Simulation summary

| formula | space group | system | method | computed band gap [eV] |
|---|---|---|---|---|
| ordered MnTe₀.₇₅Se₀.₂₅ | R3̄m | +1.5% [0001] uniaxial strain, lateral dimensions fixed | DFT-PBE | 0.3 |
| ordered InGa₀.₅Al₀.₅S₃ | Cm | - | DFT (LDA) | 1.0 |